Crystal; Case; Functional; Remark; First vertical ionization energy [eV]; Adiabatic ionisation energy [eV]; Electron affinity E(optimized neutral) − E(optimized anion) [eV]; Vertical detachment energy (VDE) of the anion [eV]
gaseous PdO2; name: palladium dioxide; PBE0-D3(BJ)//ωB97X-D3(BJ); "not checked against measurements; a ground state's spin is unsure"; 10.13; 10.12; 2.89; 2.90